First-principles data

crystal; system; method; remark; impurity segregation energy measured from its most stable position in bulk CuAl2 (negative if trapped) [eV]
θ-CuAl2 asymmetric 31° (-5 -3 4)/(-3 2 1) GB with interstitial O; site ranked 12 of 88 by stability with a machine-learned interatomic potential (1 = most stable), 0.91 solute atoms/nm²; r²SCAN; not checked against measurements; 0.28